{"formula": "TiRhCu2Al8", "sg": "P422", "case": "point defect O_i^0, 24-atom cell, from the pure elements", "xc": "DFT (LDA)", "remark": "doubtful: it includes the strain energy of another functional's geometry", "defect formation enthalpy ΔHf [eV]": -4.59}
{"formula": "ordered SnS1.5Se0.5", "sg": "Pm", "case": "nanosheet, 2 layers", "xc": "vdW-DF-cx", "ionization potential (IP) [eV]": 6.27}
{"formula": "Rb3OBr", "sg": "Pm-3m", "xc": "DFT-PBE", "V/N [Å3/atom]": 34.7}
{"formula": "CoPtNi", "sg": "P4/nmm", "case": "(100) surface, 6.6 Å film", "xc": "DFT-PBEsol", "vacuum work function [eV]": 4.76}